We ran DFT-r2SCAN on an additional rhodium atom in the amorphous Hf2Si2O5N2 matrix (charge state -1, averaged over the lowest-energy site in each cell) (remark: a learned potential made the glass) and found that its Bader effective charge of Rh, positive for electron loss is -0.39 e and its total spin magnetic moment is 0.0 μ_B.
We ran DFT-r2SCAN on Rh_Nb in niobium trialuminide (space group I4/mmm, No. 139) and found that its QTAIM atomic charge q(Rh) is -2.38 e, its atomic magnetic moment of rhodium is 0 μ_B, its defect relaxation volume is -4.0 Å3 and its shortest rhodium-aluminum distance is 2.51 angstrom.
When a surface Rh atom (bonded to 9 Rh, and to O of the adsorbate; level with the adsorbate-free surface's top heavy atom; one of 3 alike) beside the adsorbed product of the step H2O → OH* + H* (H2O dissociates at a bond to H) on pristine Rh(111) (surface concentration Γ = 1.01 nm⁻²) is calculated with r²SCAN on r²SCAN+rVV10 geometries (remark: the product may have lower forms), the ground-state partial charge on Rh from Bader analysis is 0.12 e and the atoms-in-molecules (AIM) charge on Rh with the core vacancy present and its charge counted is 0.00 e.